amorphous phase of InGaZnO₄ (270 K/ps quench), O atom (bonded to 4 Zn; 3.45 Å from the defect) at an O vacancy holding two H (charge +2; as one H on metal and a hydroxyl; the missing O was bonded to 1 In, 1 Ga and 2 Zn; nearest metals Ga at 1.8 Å, Zn at 2.1 Å, In at 2.3 Å, Zn at 2.5 Å and Zn at 3.3 Å) | HSE06 on r2SCAN geometries (remark: such values missed their lab check; a learned potential made the glass) | oxygen-17 quadrupolar coupling C_Q 4.23 MHz